First-principles data

When an ordered monolayer of the phosphonic acid C6H6F9O3P (R-PO(OH)2 → RPO3H* + ½ H2, R = 1H,1H,2H,2H-perfluorohexyl) on (111) face of bare gold (2.29 molecules per nm², 1 per cell) is calculated with optB88-vdW on rev-vdW-DF2 geometries (remark: not checked against measurements; noisy by about 0.05 eV; without the herringbone reconstruction), the work function of the uncoated surface is 5.50 eV.
We ran rev-vdW-DF2 on an ordered monolayer of the carboxylic acid C12H22O2 (R-COOH → RCOO* + ½ H2, R = undec-10-enyl) on (110) face of bare tantalum (3.72 molecules per nm², 2 per cell) (remark: not checked against measurements) and found that its work function of the uncoated surface is 5.06 eV.
When an ordered monolayer of the thiol C12H26S (R-SH → RS* + ½ H2, R = dodecyl) on pristine tetragonal W₂N (001), isostructural with β-Mo₂N (3.64 molecules per nm², 2 per cell) is calculated with r2SCAN+rVV10 on rev-vdW-DF2 geometries (remark: not checked against measurements), the work function of the uncoated surface is 3.92 eV.
When an ordered monolayer of the alkyne C20H38 (R-C≡CH → RCC* + ½ H2, R = octadecyl) on bare Ir(111) (5.24 molecules per nm², 1 per cell) is calculated with rev-vdW-DF2 (remark: not checked against measurements), the work function of the uncoated surface is 5.79 eV.
When an ordered monolayer of the phosphonic acid C11H26NO3P (R-PO(OH)2 → RPO3H* + ½ H2, R = 11-aminoundecyl) on bare Mo(110) (3.58 molecules per nm², 1 per cell) is calculated with optB88-vdW on rev-vdW-DF2 geometries (remark: not checked against measurements; noisy by about 0.05 eV), the work function of the uncoated surface is 4.85 eV.
We ran BEEF-vdW on rev-vdW-DF2 geometries on an ordered monolayer of the thiol C18H38S (R-SH → RS* + ½ H2, R = octadecyl) on clean β-Mo₂N(001) (5.54 molecules per nm², 1 per cell) (remark: not checked against measurements; r2SCAN+rVV10's magnetism here may be an artefact) and found that its work function of the uncoated surface is 4.06 eV.
When an ordered monolayer of the sulfonic acid C8H18O3S (R-SO3H → RSO3* + ½ H2, R = octyl) on (111) face of bare platinum (4.28 molecules per nm², 2 per cell) is calculated with r2SCAN+rVV10 on rev-vdW-DF2 geometries (remark: not checked against measurements), the work function of the uncoated surface is 5.84 eV.
We ran rev-vdW-DF2 on an ordered monolayer of the thiol C12H26S (R-SH → RS* + ½ H2, R = dodecyl) on (110) face of bare copper (4.46 molecules per nm², 2 per cell) (remark: not checked against measurements) and found that its work function of the uncoated surface is 4.72 eV.
We ran optB88-vdW on rev-vdW-DF2 geometries on an ordered monolayer of the carboxylic acid C13H26O2 (R-COOH → RCOO* + ½ H2, R = dodecyl) on clean RuAl(110) (3.19 molecules per nm², 2 per cell) (remark: not checked against measurements; r2SCAN+rVV10's magnetism here may be an artefact; noisy by about 0.05 eV) and found that its work function of the uncoated surface is 4.92 eV.
We ran optB88-vdW on rev-vdW-DF2 geometries on an ordered monolayer of the phosphonic acid C12H27O3P (R-PO(OH)2 → RPO3* + H2, R = dodecyl) on clean NiAl(110) (3.46 molecules per nm², 2 per cell) (remark: not checked against measurements; noisy by about 0.05 eV) and found that its work function of the uncoated surface is 4.90 eV.
We ran optB88-vdW on rev-vdW-DF2 geometries on an ordered monolayer of the carboxylic acid C11H5F17O2 (R-COOH → RCOO* + ½ H2, R = 1H,1H,2H,2H-perfluorodecyl) on bare Co(0001) (3.17 molecules per nm², 1 per cell) (remark: not checked against measurements; noisy by about 0.05 eV) and found that its work function of the uncoated surface is 5.24 eV.
When an ordered monolayer of the phosphonic acid C4H11O3P (R-PO(OH)2 → RPO3H* + ½ H2, R = butyl) on bare Ti(0001) (3.37 molecules per nm², 1 per cell) is calculated with optB88-vdW on rev-vdW-DF2 geometries (remark: not checked against measurements; r2SCAN+rVV10's magnetism here may be an artefact; noisy by about 0.05 eV), the work function of the uncoated surface is 4.58 eV.